Computed values

Q: What does ωB97X-V give for a ligand-exchange intermediate for MoHCl$_4$(g) + BH$_3$(g) → MoH$_2$Cl$_3$(g) + BH$_2$Cl(g) (doublet, with both the old and the new bonds, off the path)?
A: The r(Mo–B) for the extra bond linking the two reactants is 2.57 angstrom, the MBO(Mo–B) for the additional bond between reactants 1 and 2 is 0.23, the net Hirshfeld charge on the first reactant moiety is 0.15 e and the N$_α$ − N$_β$ on the first reactant fragment is 0.99.